Calculated properties

With r²SCAN+rVV10, we obtain for the reaction Hf(NMe2)4 → C8H23HfN4* + H* (by C-H scission; Hf(NMe2)4 = tetrakis(dimethylamido)hafnium) at a full inhibitor layer of aniline (bound by aniline → C6H6N* + ½ H2; 2.0 per nm²) on clean W(110) (1.48 nm² cell) a Bader partial charge on the reacting W atom in the transition-state structure of 0.20 e, a Bader partial charge on the reacting C atom in the transition-state structure of 0.23 e and a Bader partial charge on the reacting H atom in the transition-state structure of -0.20 e.